DFT results

At the r2SCAN + T-matrix and Boltzmann transport level, Sb on Al's site in alpha-Al2O3 (R-3c) (charge -2, Sb relaxed off the site, no free-carrier scattering, 1e20 defects/cm³, averaged over directions) (remark: this method missed its lab check on dopants that give free carriers; may not be converged in the phonon mesh; the change in the bonds probably reaches beyond the atoms calculated) shows a κ_lat at 300 K with the defects modeled as pure mass disorder of 30.1 W/m·K.